First-principles data

| compound | space group | system | theory | remark | result |
|---|---|---|---|---|---|
| monoclinic Ta2NbW4 | Cm | neutral niobium-on-tantalum antisite defect (14-fold site), 28 atoms per supercell | DFT-PBEsol | - | density of states within about 0.4 eV of the Fermi energy 0.641 states/eV per atom |
| Ta2WGe3Si3 | C2 | Hf substituting for Ta, 1 in 6 | hybrid DFT (HSE06) | - | density of states within about 0.4 eV of the Fermi energy 0.224 states/eV per atom |
| orthorhombic Ni2InSn | Pmm2 | neutral nickel-on-tin antisite defect (site 2 of 3), 24 atoms per supercell | BEEF-vdW | - | density of states within about 0.4 eV of the Fermi energy 0.698 states/eV per atom; degree of spin polarisation around E_F -19.26 %; total magnetization of the cell 1.259 Bohr magnetons; highest spin moment of any atom 0.727 Bohr magnetons |
| VSnS4 | Imma | - | DFT (LDA) | - | density of states within about 0.4 eV of the Fermi energy 0.568 states/eV per atom; degree of spin polarisation around E_F 37.80 %; highest spin moment of any atom 0.836 Bohr magnetons |
| tetragonal NbCuAl2 | P4/mmm | neutral interstitial nitrogen, 32 atoms per supercell | WC | - | density of states within about 0.4 eV of the Fermi energy 0.309 states/eV per atom |
| tetragonal Mg5Ag4Cu | P4/mmm | nickel substitutional on silver (8-fold site), 1/16 substitution | BEEF-vdW | - | density of states within about 0.4 eV of the Fermi energy 0.295 states/eV per atom |
| Ba2AuGa3Al4 | P-4m2 | La substituting for Ba, 1 in 8 | rMS-RPBEl | - | density of states within about 0.4 eV of the Fermi energy 0.333 states/eV per atom |
| rhombohedral Ti2GeN | R-3m | silicon substitutional on germanium, 1/7 substitution | DFT (r2SCAN) | - | density of states within about 0.4 eV of the Fermi energy 0.645 states/eV per atom |
| TaB | Cmcm | Nb substituting for Ta, 25% Nb | rev-vdW-DF2 | - | density of states within about 0.4 eV of the Fermi energy 0.224 states/eV per atom |
| hexagonal Ti4InN2S | P-6m2 | - | r2SCAN+rVV10 | - | density of states within about 0.4 eV of the Fermi energy 0.479 states/eV per atom |
| trigonal ScPdP | P31m | gold substitutional on palladium, 1/9 substitution | DFT (r2SCAN) | doubtful: the average over energy may be far from the value at the Fermi level itself, and can even change the other way | density of states within about 0.4 eV of the Fermi energy 0.194 states/eV per atom |
| orthorhombic V3IrRh | Cmmm | - | MS-PBEl | - | density of states within about 0.4 eV of the Fermi energy 0.984 states/eV per atom |
| SrCuZn | P-62m | - | DFT-PBEsol | - | density of states within about 0.4 eV of the Fermi energy 0.590 states/eV per atom |
| tetragonal Ir2Ni2Cu2AlGa5 | I4mm | - | DFT (r2SCAN) | - | density of states within about 0.4 eV of the Fermi energy 0.290 states/eV per atom; mixing enthalpy with respect to P4mm IrNiCuAl3 and P4mm IrNiCuGa3 20.59 meV/atom |
| monoclinic HfRuGe | Cc | arsenic substitutional on germanium (next to 3 Hf and 6 Ru), 1/12 substitution | hybrid DFT (HSE06) | - | density of states within about 0.4 eV of the Fermi energy 0.227 states/eV per atom |
| φ-AgIn2 | I4/mcm | Na substituting for In, 1 in 16 | MS0 | - | density of states within about 0.4 eV of the Fermi energy 0.375 states/eV per atom |